{"compound": "BaSrIn", "space_group": "F-43m", "method": "PET-MAD-S 1.6 (machine-learned potential)", "average volume per atom [A^3/atom]": 48.9}
{"compound": "MgCdZn2S4", "space_group": "Cm", "system": "(001) plane strained biaxially by +1.6%", "method": "PBEsol", "average volume per atom [A^3/atom]": 21.6}
{"compound": "ZrSn3S7Se", "space_group": "P3m1", "method": "r2SCAN+rVV10", "average volume per atom [A^3/atom]": 23.4}
{"compound": "Sr2BiI", "space_group": "R-3m", "method": "r2SCAN", "average volume per atom [A^3/atom]": 41.3}